Calculated properties

Calculations on cubic CrAgCs2Cl6 [Fm-3m, #225] with r²SCAN+U+rVV10 yield a calculated bandgap of 2.0 eV.